Computed values

[transition-state theory on rev-vdW-DF2//r2SCAN+rVV10] clean TiN(100), reaction [C4H4N]* + Ru(tmm)(CO)3 → [C4H4N]Ru(tmm)(CO)2* + CO (Ru(tmm)(CO)3 = tricarbonyl(trimethylenemethane)ruthenium) at a full inhibitor layer of pyrrole (bound by pyrrole → C4H4N* + ½ H2; 3.9 per nm²), lateral cell area 1.78 nm², under 10 Pa of gas (remark: not checked against measurements; a higher saddle may lie on the way; from a constrained structure, not a true saddle; its electronic state is in doubt; with estimated vibrations): Arrhenius E_a of the reaction from the adsorbed state at 250 °C = 2.61 eV, log10 of the forward rate constant from the adsorbed state (s⁻¹) at 250 °C = -12.0
[transition-state theory on HSE06-D3(BJ)//r2SCAN+rVV10] hydroxylated m-ZrO₂(1̄11) with 4.5 × 10¹⁴ bridging OH/cm², reaction O-H* + HfCl4 → O-HfCl3* + HCl at a full inhibitor layer of aniline (bound by aniline + OH* → C6H6N* + H2O; 2.3 per nm²), less one molecule per cell,, lateral cell area 1.33 nm², under 10 Pa of gas (remark: not checked against measurements; from a constrained structure, not a true saddle; the true top may be higher; with estimated vibrations): Arrhenius E_a of the reaction from the adsorbed state at 250 °C = 0.99 eV, log10 of the forward rate constant from the adsorbed state (s⁻¹) at 250 °C = 3.5, log10 of the reaction probability per impingement at T = 250 °C = 0.0
[transition-state theory on ωB97M-V//r2SCAN+rVV10] a-Si₃N₄ with 4.3 NH₂/nm² and 4.3 NH/nm², reaction N-H* + Ru(dmpd)2 → N-Ru(dmpd)* + Hdmpd (Ru(dmpd)2 = bis(2,4-dimethylpentadienyl)ruthenium), lateral cell area 1.16 nm², under 10 Pa of gas (remark: r2SCAN+rVV10 missed its lab check on sticking probabilities; its edge-sharing tetrahedra may be unusually reactive; one patch of a glass that a learned potential made; the slab has a lower form): Arrhenius E_a of the reaction from the adsorbed state at 250 °C = 1.49 eV, log10 of the forward rate constant from the adsorbed state (s⁻¹) at 250 °C = -2.7, log10 k_r (reverse reaction, k_r in s⁻¹) at 250 °C = 7.6, log10 of the reaction probability per impingement at T = 250 °C = -11.7
[transition-state theory on HSE06-D3(BJ)//r2SCAN+rVV10] bare Si(100), with buckled dimers (p(2×2)), reaction SiH4 → SiH3* + H*, 1.18 nm² cell, gas at 10 Pa (remark: r2SCAN+rVV10 missed its lab check on sticking probabilities; a lower path may exist): Arrhenius E_a of the reaction from the adsorbed state at 250 °C = 0.30 eV, log10 of the forward rate constant from the adsorbed state (s⁻¹) at 250 °C = 9.2, log10 k_r (reverse reaction, k_r in s⁻¹) at 250 °C = -6.9, log10 of the reaction probability per impingement at T = 250 °C = -1.0
[transition-state theory on r2SCAN+rVV10] amorphous Al₂O₃ with 7.2 OH/nm², reaction [C3H7O]* + Mo(CO)6 → [C3H7O]Mo(CO)5* + CO at a full inhibitor layer of isopropanol (bound by iPrOH + OH* → C3H7O* + H2O; 3.6 per nm²), lateral cell area 1.11 nm², under 10 Pa of gas (remark: not checked against measurements; one patch of a glass that a learned potential made; the slab has a lower form; with estimated vibrations): Arrhenius E_a of the reaction from the adsorbed state at 250 °C = 1.70 eV, lg(A/s⁻¹) for the forward reaction of the adsorbed reactant, T = 250 °C = 12.3, log10 of the forward rate constant from the adsorbed state (s⁻¹) at 250 °C = -4.1, log10 k_r (reverse reaction, k_r in s⁻¹) at 250 °C = 10.7, log10 of the reaction probability per impingement at T = 250 °C = -16.8
[transition-state theory on r2SCAN+rVV10] clean Cu(111), reaction Ru(dmbd)(CO)3 → Ru(dmbd)(CO)2* + CO* (Ru(dmbd)(CO)3 = tricarbonyl(2,3-dimethylbutadiene)ruthenium) at a full inhibitor layer of butanethiol (bound by BuSH → C4H9S* + ½ H2; 6.1 per nm²), less one molecule per cell,, lateral cell area 1.48 nm², under 10 Pa of gas (remark: not checked against measurements; a higher saddle may lie on the way; from a constrained structure, not a true saddle; the inhibitors move aside, over an unknown barrier; the top may be a constrained point on the way into the layer; with estimated vibrations): Arrhenius E_a of the reaction from the adsorbed state at 250 °C = 2.62 eV, lg(A/s⁻¹) for the forward reaction of the adsorbed reactant, T = 250 °C = 11.1, log10 of the forward rate constant from the adsorbed state (s⁻¹) at 250 °C = -14.2, log10 k_r (reverse reaction, k_r in s⁻¹) at 250 °C = 1.4, lg(r_f / s⁻¹) per site, reverse reaction excluded, T = 250 °C = -23.7
[transition-state theory on optB88-vdW//r2SCAN+rVV10] amorphous SiO₂ with 4.1 OH/nm², reaction O-H* + Hf(OtBu)4 → O-Hf(OtBu)3* + tBuOH (Hf(OtBu)4 = tetrakis(tert-butoxo)hafnium) at a full inhibitor layer of bis(dimethylamino)dimethylsilane (bound by SiMe2(NMe2)2 + H* → SiC4H12N* + C2H7N; 2.1 per nm²), less one molecule per cell,, lateral cell area 1.45 nm², under 10 Pa of gas (remark: not checked against measurements; crowded by its periodic images; one patch of a glass that a learned potential made; the reference layer relaxed to a lower form; the slab has a lower form; with estimated vibrations): Arrhenius E_a of the reaction from the adsorbed state at 250 °C = 0.54 eV, log10 of the forward rate constant from the adsorbed state (s⁻¹) at 250 °C = 6.4
[transition-state theory on rev-vdW-DF2//r2SCAN+rVV10] amorphous TiO₂ with 4.1 OH/nm², reaction [C2H5O]* + Ru(tmm)(CO)3 → [C2H5O]Ru(tmm)(CO)2* + CO (Ru(tmm)(CO)3 = tricarbonyl(trimethylenemethane)ruthenium) at a full inhibitor layer of ethanol (bound by EtOH + OH* → C2H5O* + H2O; 4.1 per nm²), lateral cell area 1.46 nm², under 10 Pa of gas (remark: not checked against measurements; an unconfirmed saddle; one patch of a glass that a learned potential made; with estimated vibrations): Arrhenius E_a of the reaction from the adsorbed state at 250 °C = 1.70 eV, log10 of the forward rate constant from the adsorbed state (s⁻¹) at 250 °C = -3.6, log10 k_r (reverse reaction, k_r in s⁻¹) at 250 °C = 9.7, log10 of the reaction probability per impingement at T = 250 °C = -16.5
[transition-state theory on ωB97M-V//r2SCAN+rVV10] amorphous HfO₂ with 6.7 OH/nm², reaction [C4H10O3P]H* + Hf(OtBu)4 → [C4H10O3P]Hf(OtBu)3* + tBuOH (Hf(OtBu)4 = tetrakis(tert-butoxo)hafnium) at a full inhibitor layer of butylphosphonic acid (bound by BuPO3H2 + OH* → PC4H10O3* + H2O; 3.3 per nm²), lateral cell area 1.19 nm², under 10 Pa of gas (remark: not checked against measurements; crowded by its periodic images; one patch of a glass that a learned potential made; with estimated vibrations): Arrhenius E_a of the reaction from the adsorbed state at 250 °C = 1.21 eV, log10 of the forward rate constant from the adsorbed state (s⁻¹) at 250 °C = -1.3
[transition-state theory on r2SCAN+rVV10] clean Mo(110), reaction Ru(tmm)(CO)3 → C7H5O3Ru* + H* (by C-H scission; Ru(tmm)(CO)3 = tricarbonyl(trimethylenemethane)ruthenium) at a full inhibitor layer of 3-hexyne (bound by hexyne → C6H9* + ½ H2; 3.3 per nm²), less one molecule per cell,, lateral cell area 1.54 nm², under 10 Pa of gas (remark: not checked against measurements; an unconfirmed saddle; with estimated vibrations): Arrhenius E_a of the reaction from the adsorbed state at 250 °C = 1.53 eV, lg(A/s⁻¹) for the forward reaction of the adsorbed reactant, T = 250 °C = 13.1, log10 of the forward rate constant from the adsorbed state (s⁻¹) at 250 °C = -1.6, log10 k_r (reverse reaction, k_r in s⁻¹) at 250 °C = 0.8, log10 of the reaction probability per impingement at T = 250 °C = -2.5
[transition-state theory on rev-vdW-DF2//r2SCAN+rVV10] clean W(110), reaction Ru(tmm)(CO)3 → C7H5O3Ru* + H* (by C-H scission; Ru(tmm)(CO)3 = tricarbonyl(trimethylenemethane)ruthenium) at a full inhibitor layer of ethanol (bound by EtOH → C2H5O* + ½ H2; 6.7 per nm²), less one molecule per cell,, lateral cell area 1.48 nm², under 10 Pa of gas (remark: not checked against measurements; other bonds change too; the inhibitors move aside, over an unknown barrier; the reference layer relaxed to a lower form; with estimated vibrations): Arrhenius E_a of the reaction from the adsorbed state at 250 °C = 0.57 eV, log10 of the forward rate constant from the adsorbed state (s⁻¹) at 250 °C = 4.8, log10 k_r (reverse reaction, k_r in s⁻¹) at 250 °C = 9.9, log10 of the reaction probability per impingement at T = 250 °C = -11.6
[transition-state theory on rev-vdW-DF2//r2SCAN+rVV10] bare Ru(0001), reaction HfCpCl3 → Hf(C5H5)Cl2* + Cl* (HfCpCl3 = trichloro(cyclopentadienyl)hafnium) at a full inhibitor layer of acetylacetone (enol) (bound by Hacac → C5H7O2* + ½ H2; 2.5 per nm²), less one molecule per cell,, 1.57 nm² cell, gas at 10 Pa (remark: not checked against measurements; an unconfirmed saddle; the inhibitors move aside, over an unknown barrier; with estimated vibrations): Arrhenius E_a of the reaction from the adsorbed state at 250 °C = 0.34 eV, log10 of the forward rate constant from the adsorbed state (s⁻¹) at 250 °C = 9.9, log10 k_r (reverse reaction, k_r in s⁻¹) at 250 °C = 4.2, lg(r_f / s⁻¹) per site, reverse reaction excluded, T = 250 °C = 4.0